First-principles data

| Formula | Space group | System | Method | Remark | Result | expt. |
|---|---|---|---|---|---|---|
| La$_{3}$YAs$_{4}$ | Cmmm | - | r²SCAN | - | density of states N(E) averaged over approximately E$_{F}$ ± 0.2 eV 0.043 states/eV per atom | - |
| 6H-SiC | P63mc | +0.8% biaxial strain in the (0001) plane | GGA-PBEsol | - | calculated minimum vertical band gap 3.022 eV | unstrained SiC (3C, F-43m): smallest direct gap = 6.0 eV (298 K) |
| FePtP | P4/nmm | - | r²SCAN | without LO-TO splitting | ω$_{max}$(Γ) 493 cm⁻¹ | - |
| Ga$_{6}$N$_{5}$P | P31m | - | r²SCAN | without LO-TO splitting | ω$_{max}$(Γ) 661 cm⁻¹ | - |
| TaNbV$_{3}$ | Cm | - | HSE | - | calculated bandgap 0.00 eV | - |
| Ba$_{2}$Au$_{3}$Si | Pmm2 | - | r²SCAN | - | ΔH$_{f}$ -0.72 eV atom⁻¹ | - |
| Hg$_{3}$ZnS$_{2}$Se$_{2}$ | Cmm2 | - | B1WC | - | V/N 25.2 Å^3/atom | - |
| B4P2AsSb | Pmm2 | at 20 GPa | r²SCAN | - | lowest optical phonon frequency at Γ (imaginary shown as negative) 142.0 cm⁻¹; orientation-averaged phonon thermal conductivity at 300 K 289.4 W/m·K; isotopically pure lattice thermal conductivity κ$_{pure}$ at 300 K, averaged over x, y and z 357.8 W/m·K | - |
| Zr3Ir2In3 | P-62m | - | MS2 | - | density of states N(E) averaged over approximately E$_{F}$ ± 0.2 eV 0.342 states/eV per atom | - |
| MgPtCu$_{4}$ | F-43m | - | MS1 | - | V/N 12.8 Å^3/atom | - |
| Pb$_{2}$Ge$_{3}$ | C2/m | - | r²SCAN | - | density of states N(E) averaged over approximately E$_{F}$ ± 0.2 eV 0.141 states/eV per atom | - |
| InAlTe$_{3}$ | Cmc2$_{1}$ | - | BEEF-vdW | without LO-TO splitting | ω$_{max}$(Γ) 323 cm⁻¹ | - |
| TaRuNiCu | Pmmm | - | DFT-LDA | - | density of states N(E) averaged over approximately E$_{F}$ ± 0.2 eV 0.228 states/eV per atom; ⟨v$_{F}$⟩ 3.796 10⁵ m/s | - |
| Al$_{6}$P$_{2}$AsSb$_{3}$ | P3m1 | - | vdW-DF3-opt2 | doubtful: the gap is so narrow that the bands may be inverted | hole effective mass m$_{h}$* harmonically averaged over directions 0.269 mₑ | - |
| BaPb$_{3}$Se$_{4}$ | Cmmm | lattice fixed to that of SrPb$_{3}$Se$_{4}$ | HSE | - | mean nearest-neighbour distance 3.072 Å; Ba-site bond length averaged over the 6 nearest neighbours 3.162 Å | - |
| BaSrCrTaO$_{6}$ | F-43m | - | HSE12 | not the ground state | calculated bandgap 4.51 eV | - |
| LiBaAs | P-6m2 | - | RPA@r²SCAN | - | ΔH$_{f}$ -1.11 eV atom⁻¹ | - |
| CdAu$_{2}$Ag$_{6}$Zn$_{3}$ | C2/m | - | HSE | - | V/N 17.1 Å^3/atom | - |
| SrNi$_{2}$Cu$_{3}$ | P6/mmm | - | r²SCAN | - | V/N 14.8 Å^3/atom | - |
| CdZn$_{4}$Te$_{5}$ | Imm2 | - | r²SCAN | - | hole effective mass m$_{h}$* harmonically averaged over directions 0.271 mₑ | - |
| SnGe$_{5}$Se$_{5}$Te | P3m1 | - | r²SCAN | - | calculated minimum vertical band gap 0.624 eV | - |
| SrLa$_{2}$O$_{4}$ | Cmcm | - | HSEsol+SOC | - | calculated bandgap 3.97 eV | - |
| Lu$_{4}$PdPt$_{3}$P$_{4}$ | Fmm2 | - | GGA-PBEsol | - | V/N 17.7 Å^3/atom | - |
| MgZnO$_{2}$ | P3m1 | - | MACE-MPA-0 (machine-learned potential) | - | V/N 12.3 Å^3/atom | - |
| NaMg2AlSe4 | I-42m | - | HSE | - | calculated bandgap 3.58 eV | - |
| SnGeO$_{2}$ | P4mm | - | r²SCAN+rVV10 | doubtful: the cell and its end members may not have kept one structure | E$_{mix}$ (ref. SnO and GeO, both P4/nmm) 18.02 meV per atom | - |
| BaZnS$_{2}$ | R-3m | - | HSE | - | calculated bandgap 3.74 eV | - |
| NbPt$_{3}$ | Pm-3m | - | r²SCAN | - | D$_{calc}$ 17.92 g cm⁻³; mean nearest-neighbour distance 2.811 Å; lattice constant a 3.976 Å; Pt-site bond length averaged over the 12 nearest neighbours 2.811 Å | - |
| Pb2SnSiAs4 | I-4 | on the lattice of Cd2SnSiAs4 | HSE | - | density of states N(E) averaged over approximately E$_{F}$ ± 0.2 eV 0.195 states/eV per atom | - |
| VCr$_{3}$ | Immm | - | HSE | - | lowest optical phonon frequency at Γ (imaginary shown as negative) 225.6 cm⁻¹ | - |
| LaY$_{2}$NC$_{2}$ | P-3m1 | - | MACE-MPA-0 (machine-learned potential) | - | ΔH$_{f}$ -0.44 eV atom⁻¹ | - |
| HgPb$_{2}$Cl$_{4}$ | C2/m | - | r²SCAN | without LO-TO splitting | ω$_{max}$(Γ) 195 cm⁻¹ | - |